Calculated properties

With SevenNet-0 (machine-learned potential), we obtain for YScN2 (C2/m, No. 12) (under uniaxial strain of +1.6% in the [100] direction, other dimensions fixed) a lowest zone-center optical phonon frequency (negative if imaginary) of 137.7 cm^-1.
Calculations on Mg3Cu3Bi4 (P-43m, No. 215) with PET-OMAD-S (machine-learned potential) yield a lowest zone-center optical phonon frequency (negative if imaginary) of -43.27 cm^-1.
Calculations on tetragonal SrC2 (I4/mmm) (-1.5% uniaxial strain along [110]) with r2SCAN yield a lowest zone-center optical phonon frequency (negative if imaginary) of 190.6 cm^-1.
Calculations on Hg2PbSe2Te (Immm, No. 71) with PET-MAD-S 1.6 (machine-learned potential) yield a lowest zone-center optical phonon frequency (negative if imaginary) of -78.21 cm^-1.
Calculations on ordered NaTa0.5Nb0.5O3 (R-3, No. 148) with r2SCAN yield a lowest zone-center optical phonon frequency (negative if imaginary) of -127.6 cm^-1, a relative permittivity ε_r (electronic contribution, averaged over directions) of 5.117, a n_∞ (orientational average) of 2.262 and a birefringence (n_e − n_o) of 0.020.
With PBEsol, we obtain for GeTi3O8 (P312) (-1.5% uniaxial strain along [0001]) a lowest zone-center optical phonon frequency (negative if imaginary) of -39.50 cm^-1.
With GFN1-xTB (tight binding), we obtain for ordered NbS0.5Se1.5 (P3m1, No. 156) a lowest zone-center optical phonon frequency (negative if imaginary) of -38.17 cm^-1.
With PBEsol, we obtain for α-quartz silicon(IV) oxide (P3121, No. 152) (biaxially strained by -3% in the (0001) plane) a lowest zone-center optical phonon frequency (negative if imaginary) of 130.8 cm^-1, a relative permittivity ε_r (electronic contribution, averaged over directions) of 2.562, a n_∞ (orientational average) of 1.601 and a birefringence (n_e − n_o) of 0.022. When unstrained SiO2 (quartz, P3121) is measured, the refractive index is 1.544 (optical frequencies) and the size of the birefringence is 0.009 (amethyst quartz). When unstrained SiO2 (α-quartz, P3121) is measured, the electronic permittivity is 2.4.
Calculations on GeSi2 (P-3m1, No. 164) (+1.2% strain applied along the [1-100] axis) with GFN1-xTB (tight binding) yield a lowest zone-center optical phonon frequency (negative if imaginary) of 60.63 cm^-1.
Calculations on Al2NP (P3m1) with PBE yield a lowest zone-center optical phonon frequency (negative if imaginary) of 81.68 cm^-1.
With LDA, we obtain for BaPbTi2O6 (Fm-3m, No. 225) a lowest zone-center optical phonon frequency (negative if imaginary) of -125.1 cm^-1.
Calculations on ordered In0.25Sc0.5Al0.25N (I-4m2, No. 119) with MACE-MPA-0 (machine-learned potential) yield a lowest zone-center optical phonon frequency (negative if imaginary) of -160.1 cm^-1.
Calculations on CrVCN (P4/mmm, No. 123) with MACE-MPA-0 (machine-learned potential) yield a lowest zone-center optical phonon frequency (negative if imaginary) of 89.81 cm^-1.
Calculations on elpasolite Cs2NaInF6 with PET-MAD-S 1.6 (machine-learned potential) yield a lowest zone-center optical phonon frequency (negative if imaginary) of 75.51 cm^-1.
With RPBE, we obtain for a sheet of GeSe (+1.5% biaxial strain in its plane) (remark: doubtful: it relaxed to a cell whose proportions differ from the given one's by over 8%) a lowest zone-center optical phonon frequency (negative if imaginary) of 55.49 cm^-1.
Calculations on Pb3Sb (Pm, No. 6) with PBEsol yield a lowest zone-center optical phonon frequency (negative if imaginary) of 14.21 cm^-1.